DFT results

HSE06 gives LiZrPtIn in F-43m, No. 216 a computed energy band gap of 1.5 eV.
TASK gives ZnGa2GeP4 in I-4, No. 82 a computed energy band gap of 1.7 eV.
DD-r2SCANH with spin-orbit coupling predicts that TiSnF6 in P1, No. 1 has a computed energy band gap of 6.1 eV.
HSE06 gives InAsF6 in R-3, No. 148 a computed energy band gap of 4.5 eV.
HSE06 gives CaIrH3 in Cmcm, No. 63 a computed energy band gap of 0.0 eV.
HSE06 predicts that CsHg2AlTe4 in P3121, No. 152 has a computed energy band gap of 1.9 eV.
HSE06 predicts that BaSnS3 in Pnma, No. 62 has a computed energy band gap of 1.7 eV.
DD-RSH-CAM with spin-orbit coupling gives MgAl3ZrN5 in R3m, No. 160 a computed energy band gap of 3.3 eV.